InAl$_2$PAs$_2$ (P3m1, No. 156); GGA-PBEsol; lowest optical phonon at the zone centre (negative if imaginary) 47.10 cm⁻¹; mean lattice thermal conductivity at 300 K 17.28 W/(m K); lattice thermal conductivity across the c axis at 300 K 20.41 W/(m K); lattice thermal conductivity along the c axis at 300 K 11.03 W/(m K); mean lattice thermal conductivity at 300 K with a single isotope of each element 17.30 W/(m K)
IrSn2 (Fm-3m); WC; density of states within about 0.2 eV of the Fermi level 0.439 states/eV per atom
NaMgAs (P4/nmm, No. 129); GGA-PBEsol; bulk modulus 35 GPa
delta-titanium dihydride (Fm$\bar{3}$m, No. 225); GGA-PBEsol; lowest optical phonon at the zone centre (negative if imaginary) 1162 cm⁻¹
B1 barium sulphide, +1% equibiaxial strain in (001); PW91 (remark: doubtful); electron effective mass 0.46 electron masses
magnesia, uniaxial strain ∥ [001]: +0.8%; LAK; calculated band gap 5.89 eV; vs experiment: unstrained MgO (Fm-3m): band gap = 7.7 eV (direct, optical)
hexagonal trilithium phosphide (P6$_3$/mmc, No. 194), -1% equibiaxial strain in (0001); MS2 (remark: without LO-TO splitting); highest zone-center phonon 502 cm⁻¹
Ru$_2$Ti$_3$ (I4/mmm, No. 139); r²SCAN; lowest optical phonon at the zone centre (negative if imaginary) 137.6 cm⁻¹
HfPdSi (F$\bar{4}$3m, No. 216); GGA-PBEsol; bulk modulus 160 GPa
rock-salt magnesium sulphide (Fm$\bar{3}$m, No. 225), +2% equibiaxial strain in (001); PBE+D3(BJ); electron effective mass 0.34 electron masses
rock-salt lead(II) selenide (Fm$\bar{3}$m, No. 225), +2.25% equibiaxial strain in (001); GGA-PBEsol (remark: doubtful: the gap is so narrow that the bands may be inverted); electron effective mass 0.11 electron masses; vs experiment: unstrained PbSe (Fm-3m): electron mass = 0.3 m_e (average weighted mass)
Y$_2$Si (R$\bar{3}$m, No. 166); PET-OMat-S (machine-learned potential); volume 29.8 Å³ per atom